Calculated properties

At the r²SCAN level, MnPt15Se16 (space group Fmm2) (remark: with spin-orbit coupling) shows a decomposition energy (negative if stable) of 52 meV per atom.